DFT results

compound	space group	method	remark	formation energy referenced to the I4/mmm phases of LaAl$_2$Si$_2$ and LaAl$_2$Sn$_2$ [meV per atom]
LaAl2SnSi	Cmcm	PET-OMat-S (machine-learned potential)	doubtful: the cell and its end members may not have kept one structure	29.64